First-principles data

Compound & Symmetry & Case & Method & Remark & Result \\
\hline
CoZn3 & I4/mmm & on the lattice of CoPt3 & PBEsol & without LO-TO splitting & top optical phonon 175 cm-1 \\
Hf$_2$PtTe$_6$ & P$\bar{3}$m1 & - & rVV10 & - & energy of formation -0.61 eV/atom \\
Cs$_2$NaZnF$_6$ & Fm$\bar{3}$m & under an applied pressure of 4 GPa & HSEsol & - & lowest optical phonon at the zone centre (negative if imaginary) -342.6 cm⁻¹ \\
Ca$_4$ZnO$_5$ & I4 & - & r2SCAN & - & volume 13.0 Å³/atom \\